Simulation summary

methylated amorphous SiO2 (a model of SiOCH), with 2.8 Si-CH3 and 1.4 OH per nm², reaction O-H* + MoO2Br2 → O-MoOBr2(OH)*, 1.45 nm² cell, gas at 10 Pa / transition-state theory on ωB97M-V//r2SCAN+rVV10 (remark: r2SCAN+rVV10 missed its lab check on sticking probabilities; one patch of a glass that a learned potential made; the slab may have a lower form; with estimated vibrations) / log10 of the forward rate constant from the adsorbed state (s⁻¹) at 250 °C 1.2
amorphous Si3N4 with 4.3 NH2 and 4.3 NH per nm², reaction N-[C3H7Cl2Si]* + Hf(NMe2)4 → N-Hf(NMe2)3* + [C3H7Cl2Si]NMe2 (Hf(NMe2)4 = tetrakis(dimethylamido)hafnium) at a full inhibitor layer of trichloro(propyl)silane (bound by Si(nPr)Cl3 + H* → SiC3H7Cl2* + HCl; 2.6 per nm²), 1.16 nm² cell, gas at 10 Pa / transition-state theory on optB88-vdW//r2SCAN+rVV10 (remark: not checked against measurements; from a constrained structure, not a true saddle; its edge-sharing tetrahedra may be unusually reactive; one patch of a glass that a learned potential made; the slab has a lower form; with estimated vibrations) / log10 of the forward rate constant from the adsorbed state (s⁻¹) at 250 °C -45.6
bare Ru(0001) slab, reaction Hf(NEtMe)4 → Hf(NEtMe)3* + NEtMe* (Hf(NEtMe)4 = tetrakis(ethylmethylamido)hafnium) at a full inhibitor layer of bis(dimethylamino)dimethylsilane (bound by SiMe2(NMe2)2 → SiC6H17N2* + ½ H2; 1.9 per nm²), less one molecule per cell,, 1.57 nm² periodic slab, gas held at 10 Pa / transition-state theory on optB88-vdW//r2SCAN+rVV10 (remark: not checked against measurements; an unconfirmed saddle; with estimated vibrations) / log10 of the forward rate constant from the adsorbed state (s⁻¹) at 250 °C -4.3
amorphous Al2O3 with 7.2 OH/nm², reaction O-H* + AlMe2(OiPr) → O-AlMe(OiPr)* + CH4 (AlMe2(OiPr) = isopropoxodimethylaluminium) at a full inhibitor layer of (dimethylamino)trimethylsilane (bound by SiMe3(NMe2) + H* → SiC3H9* + C2H7N; 2.7 per nm²), less one molecule per cell,, 1.11 nm² periodic slab, gas held at 10 Pa / transition-state theory on rev-vdW-DF2//r2SCAN+rVV10 (remark: not checked against measurements; one patch of a glass that a learned potential made; the slab has a lower form; with estimated vibrations) / log10 of the forward rate constant from the adsorbed state (s⁻¹) at 250 °C 7.9
amorphous HfO2 with 6.7 OH/nm², reaction O-H* + HfCp(NMe2)3 → O-Hf(C5H5)(NMe2)2* + HNMe2 (HfCp(NMe2)3 = (cyclopentadienyl)tris(dimethylamido)hafnium) at a full inhibitor layer of butanoic acid (bound by nPrCOOH + OH* → C4H7O2* + H2O; 5.0 per nm²), 1.19 nm² periodic slab, gas held at 10 Pa / transition-state theory on ωB97M-V//r2SCAN+rVV10 (remark: not checked against measurements; from a constrained structure, not a true saddle; one patch of a glass that a learned potential made; with estimated vibrations) / log10 of the forward rate constant from the adsorbed state (s⁻¹) at 250 °C -74.2
bare W(110) slab, reaction Mo(NtBu)2(NMe2)2 → Mo(NtBu)2(NMe2)* + NMe2* (Mo(NtBu)2(NMe2)2 = bis(tert-butylimido)bis(dimethylamido)molybdenum) at a full inhibitor layer of aniline (bound by aniline → C6H6N* + ½ H2; 2.0 per nm²), 1.48 nm² periodic slab, gas held at 10 Pa / transition-state theory on optB88-vdW//r2SCAN+rVV10 (remark: not checked against measurements; an unconfirmed saddle; with estimated vibrations) / log10 of the forward rate constant from the adsorbed state (s⁻¹) at 250 °C -2.4
native oxide of molybdenum, modeled as amorphous MoO3 with 4.1 OH per nm², reaction AcOH → OAc* + H* (by O-H scission; AcOH = acetic acid), 1.46 nm² periodic slab, gas held at 10 Pa / transition-state theory on optB88-vdW//r2SCAN+rVV10 (remark: r2SCAN+rVV10 missed its lab check on sticking probabilities; a lower path may exist; one patch of a glass that a learned potential made; with estimated vibrations) / log10 of the forward rate constant from the adsorbed state (s⁻¹) at 250 °C 6.3
bare Mo(110), reaction MoCl5 → MoCl4* + Cl* at a full inhibitor layer of acetylacetone (enol) (bound by Hacac → C5H7O2* + ½ H2; 3.3 per nm²), 1.54 nm² cell, gas at 10 Pa / transition-state theory on rev-vdW-DF2//r2SCAN+rVV10 (remark: not checked against measurements; each molecule is taken to wait as the bound ion; from a constrained structure, not a true saddle; the adsorbed precursor is ionized, so this holds only at about one per cell; the top may be a constrained point on the way into the layer; with estimated vibrations) / log10 of the forward rate constant from the adsorbed state (s⁻¹) at 400 °C 3.2